First-principles data

- CsKAuBi (space group Ama2): evGW0@PBEsol theoretical bandgap energy 1.55 eV
- MgRuPdIn (space group F-43m): HISS+SOC density of electronic states g(E) within roughly 0.2 eV on either side of the Fermi level 0.272 states/eV per atom, average band velocity magnitude at E<sub>F</sub> 8.536 10⁵ m/s